low-density amorphous structure of InGaZnO$_4$ at 5.24 grams per cubic centimetre, O atom (bonded to 1 In and 2 Ga; 3.04 Å from the defect) at interstitial H (charge -1; as a hydroxyl; nearest metals Ga at 2.5 Å, Zn at 2.5 Å, In at 2.7 Å, Zn at 3.0 Å and In at 3.1 Å); LAK on r2SCAN geometries (remark: such values missed their lab check; a learned potential made the glass; it may ionize in a larger cell; metals trap two of the electrons, and in HSE06 such forms are almost never as stable as charge +1; includes a lasting rearrangement of the glass); electric quadrupole coupling constant C_Q of the O-17 nucleus: 5.09 MHz